Computed values

1. tetragonal intermetallic NiAgCu2 in P4mm, (110) slab, thickness t = 5.7 Å: PBEsol work function 4.81 eV
2. CaSi2, (11-20) film, about 12 Å thick, with Ba for the outermost Ca: PBEsol+D3(BJ) work function 3.03 eV
3. MnP-type chromium monophosphide in Pnma, (001) slab, thickness t = 11.9 Å: r2SCAN (remark: doubtful) work function 5.02 eV
4. D022 VNi3 in I4/mmm, (100) slab, thickness t = 3.5 Å: PBEsol work function 4.93 eV
5. cubic intermetallic ScTaFe2 in Fm-3m, (110) slab, thickness t = 6.4 Å: PBEsol (remark: doubtful) work function 4.27 eV
6. tetragonal intermetallic Ti4NbRu5 in P4/m, (101) slab, thickness t = 11.2 Å: PBEsol work function 3.83 eV
7. tetragonal PdNiGe (palladium nickel germanide) in P4/nmm, (100) slab, thickness t = 7.2 Å: r2SCAN work function 4.65 eV
8. trigonal intermetallic CoCuAl3 in P3m1, (11-20) slab, thickness t = 4.0 Å: LDA work function 4.69 eV
9. rhombohedral RuFeCl6 (ruthenium iron chloride) in R3, two-dimensional crystal, number of layers: 1: rev-vdW-DF2 work function 6.39 eV
10. barium tin tetrafluoride (BaSnF4), neutral barium vacancy in a sheet, supercell of 24 atoms: PBEsol (remark: doubtful) work function 5.32 eV
11. HfTi2 in C2/m, (110) surface, 5.7 Å film: LDA work function 3.61 eV
12. orthorhombic CoNiGeSi in Pmc2_1, (010) slab, thickness t = 17.4 Å: r2SCAN work function 4.36 eV